Simulation summary

crystal & symmetry & system & method & remark & relative energy ΔE with respect to the most favorable terrace site [eV] \\
\hline
nickel monoaluminide (NiAl) & Pm-3m & atomic C_ads on the (110) face, unreconstructed vicinal (5 4 -1) surface, steps along [1-11], 10.5 Å terraces, one C per 9.9 Å of step, C at the step bonded to 1 step-foot Ni, 1 terrace Ni, 1 terrace Al and 1 step-foot Al & GGA-PBEsol & not checked against measurements & 0.25 \\
titanium mononitride (TiN) & Fm-3m & atomic Cu_ads on the (100) face, (501) vicinal slab (unreconstructed, steps ∥ [010], terrace width 10.5 Å), mid-terrace Cu, one Cu per 8.4 Å step length, bonds: 1×N (terrace), 2×Ti (terrace) & RPBE on rescaled PBEsol geometries & not checked against measurements & 0.09 \\
copper (Cu) & Fm-3m & atomic Br_ads on the (111) face, non-reconstructed (557) slab, terraces 12.4 Å across, Br at the (100)-type close-packed step, line density 1/(7.6 Å), Br–Cu bonds: 2 to the step edge & RPBE on rescaled PBEsol geometries & not checked against measurements & -0.33 \\
aluminum (Al) & Fm-3m & atomic Cl_ads on the (111) face, unreconstructed (332) vicinal face with 13.1 Å terraces, close-packed B ledges (triangular microfacets) decorated with one chlorine atom per 8.5 Å, each attached to 2 Al of the ledge's top edge & GGA-PBEsol & not checked against measurements & -0.32 \\
cobalt (Co) & Fm-3m & atomic H_ads on the (111) face, (332) stepped surface, unreconstructed, close-packed B-type step with triangular microfacet, terrace width 11.3 Å, H in the step hcp site, 7.3 Å of step per H, coordination 2 terrace Co + 1 step-edge Co & RPBE on rescaled PBEsol geometries & not checked against measurements & 0.07 \\
ruthenium aluminide (RuAl) & Pm-3m & atomic H_ads on the (110) face, H adsorbed in the middle of the terrace on unreconstructed vicinal (5 4 -1), binding to 2 terrace Ru, 10.9 Å wide terraces, one H every 10.3 Å along the [1-11] step direction & RPBE on rescaled PBEsol geometries & not checked against measurements & 0.01 \\